Computed values

GGA-PBEsol run on Ag2NiSn [Fm-3m] (remark: without LO-TO splitting) finished: highest phonon wavenumber at q = 0 (without LO–TO splitting) = 165 cm^-1